At the r2SCAN+U shifted to the HSE06 gap level, CsMo(AsO₄)₂ [P1̄] shows a calculated onset above band gap of 0.06 eV, an onset of direct absorption at 10 per μm of 3.48 eV, a direct absorption at 589 nm of 3.1 per μm and an efficiency of an ideal solar cell 0.5 μm thick by direct absorption of 17.2 %.
At the r2SCAN shifted to the HSE06 gap level, Ba₂UOsO₈ [P1̄] shows a calculated onset above band gap of 0.20 eV, an onset of direct absorption at 10 per μm of 3.29 eV, a direct absorption at 589 nm of 1.6 per μm and an efficiency of an ideal solar cell 0.5 μm thick by direct absorption of 9.3 %.